DFT-PBEsol gives Na2TlInBr4 (P2/m) (-1.5% uniaxial strain along [100]) a calculated smallest direct gap of 2.418 eV.

r²SCANh gives ZnGeO3 (Amm2, no. 38) a calculated smallest direct gap of 2.902 eV.

HSE12s predicts that GaMoO4F (P4/nmm) (at 8 GPa) has a calculated smallest direct gap of 5.162 eV.

r²SCAN+rVV10 gives MgCd4Se2Te3 (R3m, no. 160) a calculated smallest direct gap of 0.775 eV.

DFT-PBEsol predicts that Pb3SnSe3Te (R3m, no. 160) (remark: doubtful: the gap is so narrow that the bands may be crossed or inverted) has a calculated smallest direct gap of 0.076 eV.

DD-r²SCANH gives Cs4AuCuAs2 (C2/m) (at 6 GPa) a calculated smallest direct gap of 1.664 eV.

DFT-PBEsol gives CsZnI3 (Cmc2_1, no. 36) (at 6 GPa) a calculated smallest direct gap of 2.382 eV.

HISS predicts that BiTeS2 (C2, no. 5) has a calculated smallest direct gap of 1.504 eV.

SCAN gives Cu3TaS3Te (R3m, no. 160) (+3.38% shear strain between [0001] and [1-100]) a calculated smallest direct gap of 2.192 eV.

DFT-HSE06 gives Pb3Sn2Se4Te (R3m, no. 160) (+4.5% shear strain between [0001] and [1-100]) a calculated smallest direct gap of 0.451 eV.

mBEEF gives K2PbCl6 (P-3m1, no. 164) a calculated smallest direct gap of 1.596 eV.

DFT-PBEsol predicts that SnC (P3m1, no. 156) (+0.8% biaxial strain in the (0001) plane) has a calculated smallest direct gap of 0.780 eV.

GW (G0W0 from PBEsol) predicts that B3PAsSb (P3m1, no. 156) (at 2 GPa) has a calculated smallest direct gap of 2.203 eV.

M06 gives CsScTe2 (R-3m, no. 166) a calculated smallest direct gap of 2.573 eV.

DD-r²SCANH gives FrAuS (Cmcm, no. 63) a calculated smallest direct gap of 3.111 eV.

DFT-HSE06 gives Ta2Nb2AsN3 (Pmm2, no. 25) (+0.8% biaxial strain in the (001) plane) a calculated smallest direct gap of 0.698 eV, an energy relative to the unstrained cell of 3.036 meV/atom and a mean in-plane stress, positive in tension of 4.908 GPa.

DFT (LDA) gives InAl2SbAs2 (P3m1, no. 156) a calculated smallest direct gap of 0.360 eV.

DFT-HSE06 predicts that BaZrO3 (R-3c, no. 167) has a calculated smallest direct gap of 4.753 eV. When BaZrO3 (cubic perovskite, Pm-3m) is measured, the smallest direct gap is 5.3 eV (Γ-Γ).

DFT (LDA) gives Al5As4Sb (R3m, no. 160) a calculated smallest direct gap of 0.919 eV.

DFT-HSE06 gives LaYMo2N6 (Amm2, no. 38) (-2.25% biaxial strain in the (010) plane, other dimensions held) a calculated smallest direct gap of 1.779 eV.

WC gives Ba2SrCaS4 (P2/m, no. 10) (+1.5% uniaxial strain along [100]) a calculated smallest direct gap of 2.016 eV.

DFT-r2SCAN predicts that In3Ga5P2As6 (R3m, no. 160) (+1.2% shear strain between [1-100] and [0001]) has a calculated smallest direct gap of 0.294 eV.

TM predicts that CsLiCdSe2 (I-4m2, no. 119) has a calculated smallest direct gap of 1.974 eV.

B3PW91 predicts that In6As5Sb (P-4m2, no. 115) has a calculated smallest direct gap of 0.333 eV.